{"formula": "hexagonal HoHI₂", "sg": "No. 194", "xc": "HSE06", "remark": "4f levels left out", "theoretical direct band gap [eV]": 3.97, "theoretical energy gap including spin-orbit interaction [eV]": 3.49}
{"formula": "orthorhombic Sc₂NiSi₆(010)", "sg": "No. 65", "case": "NSP calculation", "xc": "r2SCAN", "γ_surf [J/m2]": 1.44}
{"formula": "monoclinic YCu₃O₆", "sg": "No. 12", "xc": "r²SCAN+U+rVV10", "theoretical energy gap [eV]": 0.52}
{"formula": "orthorhombic Ba₂InAs₂F", "sg": "No. 19", "xc": "r²SCAN+rVV10", "theoretical direct band gap [eV]": 1.51}
{"formula": "orthorhombic Ga₃BAs₄", "sg": "No. 31", "xc": "r2SCAN", "density ρ [g/cm³]": 5.36, "ΔE vs. competing phases [meV atom⁻¹]": 79, "E_coh [eV per atom]": 3.57}
{"formula": "FeB-type YPt", "sg": "No. 62", "xc": "PBEsol", "B_0 [GPa]": 114}
{"formula": "Fe5Al3", "sg": "Cmmm", "case": "interstitial H", "xc": "r2SCAN", "remark": "in a cell of 16 atoms", "binding energy (BE) of one additional H atom [eV]": -0.37, "effective volume of one added hydrogen atom [Å³]": 1.4}
{"formula": "monoclinic TaSeCl", "sg": "No. 11", "xc": "vdW-DF-cx", "net spin moment [μ_B/atom]": 0.00}
{"formula": "Ag3AuIn2(SO4)6", "sg": "P-1", "xc": "r²SCANh", "net spin moment [μ_B/atom]": 0.00}
{"formula": "triclinic Al₃VO₆", "sg": "No. 2", "xc": "HSE06", "bulk modulus calculated with the HSE06 hybrid functional [GPa]": 250, "elastic shear modulus μ at the HSE06 level [GPa]": 137, "HSE06 Young's modulus [GPa]": 347}
{"formula": "rhombohedral V₃N₂", "sg": "No. 167", "xc": "r2SCAN", "average volume per atom [Å^3/atom]": 9.7}
{"formula": "TiS3", "sg": "P21/m", "xc": "the study of doping limits (r²SCAN+rVV10, against HSE06's band edges)", "n-type dopability limit below the conduction-band minimum (CBM) [eV]": -0.94, "Fermi-level limit for hole doping, measured upward from the top of the valence band [eV]": -0.74}